In3Ga3N4As2 (space group P3m1)
functional: DFT (PBEsol)
remark: doubtful: it includes the strain energy of another functional's geometry
heat of formation: -0.03 eV/atom

Na2CoTi3O8 (space group No. 146)
functional: PBE+U
heat of formation: -2.85 eV/atom

AsTaCl8 (space group No. 3)
functional: PBE+D3(BJ)
heat of formation: -1.18 eV/atom

In3Ga2AlSb6 (space group No. 5)
functional: r2SCAN+D3(BJ)
heat of formation: -0.20 eV/atom

Fe3PtNi2 (space group No. 12)
functional: DFT (PBE)
heat of formation: -0.13 eV/atom

Pb3SSe2 (space group No. 71)
functional: TPSS
remark: doubtful: it includes the strain energy of another functional's geometry
heat of formation: -0.57 eV/atom

GeBiGaSe4 (space group No. 119)
functional: optB88-vdW
remark: doubtful: it includes the strain energy of another functional's geometry
heat of formation: -0.20 eV/atom

TaRhRu2 (space group No. 123)
functional: SevenNet-0 (machine-learned potential)
heat of formation: -0.33 eV/atom

PbGe2 (space group P3m1)
functional: DFT (PBEsol)
heat of formation: 0.22 eV/atom

c-zirconia
functional: optB88-vdW
remark: doubtful: it includes the strain energy of another functional's geometry
heat of formation: -3.74 eV/atom
expt.: ZrO2 (phase not stated): formation enthalpy = -1097 kJ/mol (298 K)

AsTaBr8 (space group No. 10)
functional: r2SCAN+D3(BJ)-ATM
heat of formation: -0.91 eV/atom

MoAg (space group No. 65)
functional: DFT (LDA)
remark: doubtful: it includes the strain energy of another functional's geometry
heat of formation: 0.45 eV/atom

NiSiAs (space group No. 216)
functional: DFT (r2SCAN)
heat of formation: -0.07 eV/atom

Y5Co4Si6 (space group No. 71)
functional: DFT (PBE)
heat of formation: -0.73 eV/atom

Hg2SSe (space group No. 156)
functional: MS2
remark: doubtful: it includes the strain energy of another functional's geometry
heat of formation: -0.13 eV/atom

CdHg2Zn2S5 (space group No. 44)
functional: MACE-MPA-0 (machine-learned potential)
heat of formation: -0.49 eV/atom

EuYbMg4Bi4 (space group No. 12)
functional: DFT (PBEsol)
heat of formation: -0.59 eV/atom

YMn2Si2 (space group No. 139)
functional: LAK
remark: doubtful: it includes the strain energy of another functional's geometry
heat of formation: -0.42 eV/atom

Na2S (sodium sulfide) (space group No. 62)
functional: DFT (r2SCAN)
remark: doubtful: it includes the strain energy of another functional's geometry
heat of formation: -1.25 eV/atom
expt.: Na2S (cubic, Fm-3m): formation enthalpy = -372 kJ/mol (298 K)

Ta2PbSi (space group No. 31)
functional: DFT (PBEsol)
remark: doubtful: it includes the strain energy of another functional's geometry
heat of formation: 0.33 eV/atom

SnSi3Ge4 (space group No. 115)
functional: PW91
heat of formation: 0.07 eV/atom

KLiWCl6 (space group No. 216)
functional: SevenNet-0 (machine-learned potential)
heat of formation: -1.31 eV/atom

Al5P2As2Sb (space group Imm2)
functional: DFT (r2SCAN)
heat of formation: -0.56 eV/atom

Mo2W2Se5Te3 (space group No. 156)
functional: rev-vdW-DF2
heat of formation: -0.41 eV/atom

GeTi2O6 (space group No. 21)
functional: DFT (LDA)
remark: doubtful: it includes the strain energy of another functional's geometry
heat of formation: -2.75 eV/atom

RuPd2Ni3Si3 (space group No. 38)
functional: DFT (PBE)
remark: doubtful: it includes the strain energy of another functional's geometry
heat of formation: -0.55 eV/atom

PtAuSn8 (space group No. 21)
functional: DFT (r2SCAN)
remark: doubtful: it includes the strain energy of another functional's geometry
heat of formation: -0.09 eV/atom

TiAlAs2 (space group No. 115)
functional: TPSS
remark: doubtful: it includes the strain energy of another functional's geometry
heat of formation: -0.28 eV/atom

MgZnO2 (space group No. 99)
functional: DFT (r2SCAN)
heat of formation: -2.30 eV/atom

Sn2SbTaO6 (space group No. 25)
functional: DFT (PBEsol)
heat of formation: -1.54 eV/atom

HfNbNO3 (space group No. 4)
functional: SCAN
remark: doubtful: it includes the strain energy of another functional's geometry
heat of formation: -2.84 eV/atom

AlB7P8 (space group P-6m2)
functional: PBE+D3(BJ)
heat of formation: 0.15 eV/atom